DFT results

Formula; Symmetry; System; Theory; Computed bandgap [eV]
ordered Hf0.5Zr0.5O2; I-4m2; at 2.5 GPa; HSE06; 5.50